DFT results

| Compound | Symmetry | Theory | Remark | Formation energy per atom [eV/atom] | experiment |
|---|---|---|---|---|---|
| tin ditelluride (SnTe₂) | Fd-3m | PBEsol | - | -0.09 | - |
| FeCoCu | P3m1 | PBEsol | - | 0.12 | - |
| inverse spinel magnesium gallium oxide | Imma | vdW-DF | - | -2.23 | - |
| CaPb₂Ti₃O₉ | P4mm | optB88-vdW | doubtful: it includes the strain energy of another functional's geometry | -3.03 | - |
| GaSb₃N₄ | P-43m | r²SCAN | - | 0.78 | - |
| FeCoPd₂B₄ | Pm | SevenNet-l3i5 (machine-learned potential) | doubtful: it relaxed to a cell whose proportions differ from the given one's by over 8% | -0.21 | - |
| WTaAl4 | Imma | MACE-MPA-0 (machine-learned potential) | - | -0.11 | - |
| MnNbSi₂ | P2₁ | AM05 | doubtful: it includes the strain energy of another functional's geometry | -0.45 | - |
| yttrium(III) nitride (YN) | P6₃/mmc | WC | - | -1.97 | YN (fcc, Fm-3m): formation enthalpy -71.5 kcal/mol (298 K) |
| Zn3STe2 | I4/mmm | PBEsol | - | -0.24 | - |
| cubic Laves phase LaIr₂ | - | PBE | doubtful: it includes the strain energy of another functional's geometry | -0.68 | - |
| Mo3Mn3IrPt | Pm | LDA | - | -0.09 | - |
| ordered NiGe₀.₂₅Si₀.₇₅ | Cmc2₁ | PBEsol | - | -0.53 | - |
| rock salt aluminium antimonide | - | PET-OMAD-S (machine-learned potential) | - | 0.03 | AlSb (zincblende, F-43m): formation enthalpy -50.2 kJ/mol (300 K) |
| Ta₅CrC₃N₃ | Imm2 | PBEsol | - | -0.68 | - |
| LaAu₂Si₂ | I4/mmm | MS2 | doubtful: it includes the strain energy of another functional's geometry | -0.60 | - |